Task: estimate the harmonic transition-state theory on rev-vdW-DF2 result for Ru(10-15): cyclo[CH2CH2CH2CH2CHCH]* → cyclo[CH2CH2CH2CHCHCH]* + H* (remark: this method missed its lab check on barriers).
Answer: log10 of the forward rate constant in s⁻¹ at 200 °C 13.0, log10 of the forward rate constant in s⁻¹ at 300 °C 13.1, log10 of the forward rate constant in s⁻¹ at 400 °C 13.1, log10 of the reverse rate constant in s⁻¹ at 300 °C, per site at unit coverages 6.8 and log10 of the reactive sticking coefficient at 300 °C 0.0

Task: estimate the harmonic transition-state theory on RPBE//rev-vdW-DF2 result for the reaction Rh(acac)* + O* → Rh* + CH3C(O)2CHC(CH3)O* on Rh(111) (acac: acetylacetonate) (remark: the saddle is only one stage's, and another may be higher; DFT didn't follow the whole path).
Answer: log10 of the site-normalized forward rate constant in s⁻¹ at unit coverages, 200 °C -4.0, log10 of the site-normalized forward rate constant in s⁻¹ at unit coverages, 300 °C -1.2, log10 of the site-normalized forward rate constant in s⁻¹ at unit coverages, 400 °C 0.8 and log10 of the reverse rate constant in s⁻¹ at 300 °C, per site at unit coverages 10.3

Task: estimate the harmonic transition-state theory on r2SCAN+rVV10//rev-vdW-DF2 result for the reaction MoCp2Cl2* + O* → MoCpCl2* + cyclo[CH(O)CHCHCHCH]* on Mo(110) (remark: the same calculation in rev-vdW-DF2 missed its lab check on barriers; the barrier may be far too high, as the path may not begin at the reactant's lowest pose; only an estimate, as no saddle converged; further bonds break past the saddle).
Answer: log10 of the site-normalized forward rate constant in s⁻¹ at unit coverages, 200 °C 2.3, log10 of the site-normalized forward rate constant in s⁻¹ at unit coverages, 300 °C 4.1, log10 of the site-normalized forward rate constant in s⁻¹ at unit coverages, 400 °C 5.4 and log10 of the reverse rate constant in s⁻¹ at 300 °C, per site at unit coverages -7.6

Q: What does harmonic transition-state theory on rev-vdW-DF2 give for the elementary step HCN* → CH* + N* over the silicon-terminated (021) facet of C49-phase TiSi2 (axis convention a < c < b) (remark: this method missed its lab check on barriers)?
A: The log10 of the forward rate constant in s⁻¹ at 200 °C is 5.4, the log10 of the forward rate constant in s⁻¹ at 300 °C is 6.7, the log10 of the forward rate constant in s⁻¹ at 400 °C is 7.7, the log10 of the reverse rate constant in s⁻¹ at 300 °C, per site at unit coverages is -3.6 and the log10 of the reactive sticking coefficient at 300 °C is 0.0.

Q: What does harmonic transition-state theory on optB88-vdW//rev-vdW-DF2 give for the reaction SiClOC(CH3)(CHC(CH3)(O))* → acac* + SiCl* on Ni/Si-terminated NiSi(010) (axes b < a < c) (acac: acetylacetonate) (remark: the same calculation in rev-vdW-DF2 missed its lab check on barriers)?
A: The log10 of the forward rate constant in s⁻¹ at 200 °C is 10.2, the log10 of the forward rate constant in s⁻¹ at 300 °C is 10.8, the log10 of the forward rate constant in s⁻¹ at 400 °C is 11.2 and the log10 of the reverse rate constant in s⁻¹ at 300 °C, per site at unit coverages is 8.1.

Q: What does harmonic transition-state theory on optB88-vdW//rev-vdW-DF2 give for the dissociation of adsorbed AlF2I into adsorbed AlF2 and I on the Al/Ni-terminated NiAl(110) surface (remark: the same calculation in rev-vdW-DF2 missed its lab check on barriers; a bond is so stretched that an adsorbate may be little more than its pieces)?
A: The log10 of the forward rate constant in s⁻¹ at 200 °C is 11.2, the log10 of the forward rate constant in s⁻¹ at 300 °C is 11.4 and the log10 of the forward rate constant in s⁻¹ at 400 °C is 11.6.

Q: What does harmonic transition-state theory on r2SCAN+rVV10//rev-vdW-DF2 give for I loss from cyclic CH(SiI)CHCHCHCH* to cyclic CH(Si)CHCHCHCH* and adsorbed I on Si-terminated NiSi2(111) (remark: the same calculation in rev-vdW-DF2 missed its lab check on barriers)?
A: The log10 of the forward rate constant in s⁻¹ at 200 °C is 10.3, the log10 of the forward rate constant in s⁻¹ at 300 °C is 10.7, the log10 of the forward rate constant in s⁻¹ at 400 °C is 10.9 and the log10 of the reverse rate constant in s⁻¹ at 300 °C, per site at unit coverages is 10.2.

Task: estimate the harmonic transition-state theory on RPBE//rev-vdW-DF2 result for H loss from cyclic C(CHCH)CHCHCHCH* to cyclic C(CHC)CHCHCHCH* and adsorbed H on Al-terminated RuAl(100).
Answer: log10 of the forward rate constant in s⁻¹ at 200 °C 1.1, log10 of the forward rate constant in s⁻¹ at 300 °C 3.1, log10 of the forward rate constant in s⁻¹ at 400 °C 4.5 and log10 of the reverse rate constant in s⁻¹ at 300 °C, per site at unit coverages 10.0

Task: estimate the harmonic transition-state theory on r2SCAN+rVV10//rev-vdW-DF2 result for the reaction SiHCl2* → SiCl2* + H* on Ir(111) (remark: the same calculation in rev-vdW-DF2 missed its lab check on barriers; the saddle is mainly another motion than the bond's breaking).
Answer: log10 of the forward rate constant in s⁻¹ at 200 °C 11.3, log10 of the forward rate constant in s⁻¹ at 300 °C 11.5, log10 of the forward rate constant in s⁻¹ at 400 °C 11.6 and log10 of the reverse rate constant in s⁻¹ at 300 °C, per site at unit coverages 2.1

Q: What does harmonic transition-state theory on r2SCAN+rVV10//rev-vdW-DF2 give for the reaction Ti(NH3)CpCl3* → Ti(NH3)CpCl2* + Cl* on N/Ti-terminated TiN(100) (remark: the same calculation in rev-vdW-DF2 missed its lab check on barriers)?
A: The log10 of the forward rate constant in s⁻¹ at 200 °C is 7.5, the log10 of the forward rate constant in s⁻¹ at 300 °C is 8.5, the log10 of the forward rate constant in s⁻¹ at 400 °C is 9.2 and the log10 of the reverse rate constant in s⁻¹ at 300 °C, per site at unit coverages is 10.6.

Q: What does harmonic transition-state theory on RPBE//rev-vdW-DF2 give for RuSi(110) (CsCl type, Ru/Si-terminated): cyclo[C(CCH2)CHCHCHCH]* → cyclo[C(CCH2)CCHCHCH]* + H* (remark: the barrier may be too low, as DFT didn't follow the whole path)?
A: The log10 of the forward rate constant in s⁻¹ at 200 °C is 6.6, the log10 of the forward rate constant in s⁻¹ at 300 °C is 7.9, the log10 of the forward rate constant in s⁻¹ at 400 °C is 8.8, the log10 of the reverse rate constant in s⁻¹ at 300 °C, per site at unit coverages is 4.9 and the log10 of the reactive sticking coefficient at 300 °C is -7.1.

Task: estimate the harmonic transition-state theory on rev-vdW-DF2 result for the reaction cyclo[CH2CH2CH2CH2CH]* → cyclo[CH2CH2CH2CHCH]* + H* on Al-terminated Al3Ti(110) (remark: this method missed its lab check on barriers).
Answer: log10 of the forward rate constant in s⁻¹ at 200 °C 3.5, log10 of the forward rate constant in s⁻¹ at 300 °C 5.1, log10 of the forward rate constant in s⁻¹ at 400 °C 6.3 and log10 of the reverse rate constant in s⁻¹ at 300 °C, per site at unit coverages 6.4

Q: What does harmonic transition-state theory on r2SCAN+rVV10//rev-vdW-DF2 give for the elementary step Mo(C6H6)(NH3)* → Mo(NH3)* + C6H6* on the Mo/N termination of β-Mo2N(001) (remark: the same calculation in rev-vdW-DF2 missed its lab check on barriers; close to its periodic image, so may depend on the cell's size)?
A: The log10 of the forward rate constant in s⁻¹ at 200 °C is 3.7, the log10 of the forward rate constant in s⁻¹ at 300 °C is 5.4 and the log10 of the forward rate constant in s⁻¹ at 400 °C is 6.7.

Task: estimate the harmonic transition-state theory on RPBE//rev-vdW-DF2 result for the reaction ScCl* → Sc* + Cl* on Sc/Si-terminated ScSi(010) (axes c < a < b) (remark: the program warned about an electronic state).
Answer: log10 of the forward rate constant in s⁻¹ at 200 °C 4.7, log10 of the forward rate constant in s⁻¹ at 300 °C 6.1, log10 of the forward rate constant in s⁻¹ at 400 °C 7.1 and log10 of the reverse rate constant in s⁻¹ at 300 °C, per site at unit coverages 11.1

Q: What does harmonic transition-state theory on rev-vdW-DF2 give for the reaction Si2H6* + Cl* → SiH3SiH2* + HCl* on Si-terminated hexagonal MoSi2(10-11) (remark: this method missed its lab check on barriers)?
A: The log10 of the site-normalized forward rate constant in s⁻¹ at unit coverages, 200 °C is -5.0, the log10 of the site-normalized forward rate constant in s⁻¹ at unit coverages, 300 °C is -2.0 and the log10 of the site-normalized forward rate constant in s⁻¹ at unit coverages, 400 °C is 0.2.

Q: What does harmonic transition-state theory on optB88-vdW//rev-vdW-DF2 give for the surface step AlCl2* + CoCl2* → AlCl3* + CoCl* on the Al/Co-terminated (110) face of CoAl (remark: the same calculation in rev-vdW-DF2 missed its lab check on barriers; the program warned about an electronic state; only an estimate, as no saddle converged)?
A: The log10 of the site-normalized forward rate constant in s⁻¹ at unit coverages, 200 °C is 12.0, the log10 of the site-normalized forward rate constant in s⁻¹ at unit coverages, 300 °C is 12.2, the log10 of the site-normalized forward rate constant in s⁻¹ at unit coverages, 400 °C is 12.3 and the log10 of the reverse rate constant in s⁻¹ at 300 °C, per site at unit coverages is 9.5.

Task: estimate the harmonic transition-state theory on r2SCAN+rVV10//rev-vdW-DF2 result for the Al(CH3)ClF* → Al(CH3)F* + Cl* step on the Al-terminated γ-TiAl(110) slab (remark: the same calculation in rev-vdW-DF2 missed its lab check on barriers; the slab's lower magnetic state isn't used).
Answer: log10 of the forward rate constant in s⁻¹ at 200 °C 9.6, log10 of the forward rate constant in s⁻¹ at 300 °C 10.1, log10 of the forward rate constant in s⁻¹ at 400 °C 10.5, log10 of the reverse rate constant in s⁻¹ at 300 °C, per site at unit coverages 11.9 and log10 of the reactive sticking coefficient at 300 °C 0.0

Q: What does harmonic transition-state theory on optB88-vdW//rev-vdW-DF2 give for the reaction CH2NH* → CH2* + NH* on Co(0001) (remark: the same calculation in rev-vdW-DF2 missed its lab check on barriers)?
A: The log10 of the forward rate constant in s⁻¹ at 200 °C is 4.8, the log10 of the forward rate constant in s⁻¹ at 300 °C is 6.3, the log10 of the forward rate constant in s⁻¹ at 400 °C is 7.4, the log10 of the reverse rate constant in s⁻¹ at 300 °C, per site at unit coverages is 1.9 and the log10 of the reactive sticking coefficient at 300 °C is -0.1.

Task: estimate the harmonic transition-state theory on r2SCAN+rVV10//rev-vdW-DF2 result for the surface reaction Ta(CO)2_ads → Ta(CO)_ads + CO_ads on TaSi2(10-12), Si termination (remark: the same calculation in rev-vdW-DF2 missed its lab check on barriers; the barrier may be too low, as DFT didn't follow the whole path).
Answer: log10 of the forward rate constant in s⁻¹ at 200 °C 6.4, log10 of the forward rate constant in s⁻¹ at 300 °C 7.4 and log10 of the forward rate constant in s⁻¹ at 400 °C 8.1

Q: What does harmonic transition-state theory on r2SCAN+rVV10//rev-vdW-DF2 give for the Langmuir–Hinshelwood reaction between SiH4* and Cl* giving SiH3* and HCl* on Si-terminated TiSi(210) (axis convention b < c < a) (remark: the same calculation in rev-vdW-DF2 missed its lab check on barriers; only an estimate, as no saddle converged)?
A: The log10 of the site-normalized forward rate constant in s⁻¹ at unit coverages, 200 °C is -0.5, the log10 of the site-normalized forward rate constant in s⁻¹ at unit coverages, 300 °C is 2.2, the log10 of the site-normalized forward rate constant in s⁻¹ at unit coverages, 400 °C is 4.1 and the log10 of the reverse rate constant in s⁻¹ at 300 °C, per site at unit coverages is 11.4.